compound  symmetry  functional  lightness (L*)  colour parameter a*  CIELAB b*  chroma in the CIE L*a*b* colour space
Ba2CaZn3  Cmmm  r2SCAN meta-GGA  81  -2  3  3
Ti2CoGe2  C2/m  r2SCAN meta-GGA  77  0.00  3  3
Ca$_{2}$NiCuN  P4/mmm  r2SCAN meta-GGA  75  2  0.00  2
WMo$_{5}$Rh$_{6}$  Cmmm  r2SCAN meta-GGA  85  0.00  0.00  0.00
Y$_{3}$Pd$_{2}$Ga$_{9}$  Immm  r2SCAN meta-GGA  83  0.00  3  3
SrPtZnSi$_{2}$  I$\bar{4}$m2  r2SCAN meta-GGA  70  -4  -7  8
Ca$_{2}$Rh$_{4}$GeAs$_{3}$  P$\bar{4}$m2  r2SCAN meta-GGA  77  4  9  10
YMgCo$_{4}$  F$\bar{4}$3m  r2SCAN meta-GGA  82  2  6  6
Sr$_{2}$CaPt$_{7}$Al$_{2}$  R$\bar{3}$m  r2SCAN meta-GGA  81  -3  1  3
Hf$_{2}$MoNi  Fm$\bar{3}$m  r2SCAN meta-GGA  78  3  4  4
NbRh2Al3  P4/mmm  r2SCAN meta-GGA  77  0.00  3  3
CaLaPtCu  Amm2  r2SCAN meta-GGA  73  4  2  4